Ca-La-Y compound CaLa<sub>9</sub>Y<sub>2</sub> (space group P4/mmm, No. 123), neutral Y vacancy, 24-atom cell, from the pure elements by WC (remark: doubtful: it includes the strain energy of another functional's geometry) -> formation enthalpy 2.4 eV
Sr-Hf-Cu-Al compound SrHfCu<sub>4</sub>Al<sub>2</sub> (space group P-6m2, No. 187), neutral Sr interstitial, 32-atom cell, from the pure elements by SevenNet-l3i5 (machine-learned potential) -> formation enthalpy 1.7 eV
silver copper tin selenide (AgCu<sub>2</sub>SnSe<sub>4</sub>) (space group I-42m, No. 121), neutral antisite Sn on the Se sublattice, 32-atom cell, from the pure elements by r2SCAN+rVV10 (remark: doubtful: it includes the strain energy of another functional's geometry) -> formation enthalpy 1.0 eV
Zr-Cu-Al compound ZrCuAl<sub>2</sub> (space group P4/mmm, No. 123), neutral C in an interstitial position, 32-atom cell, from the pure elements by DFT (r2SCAN) -> formation enthalpy 0.7 eV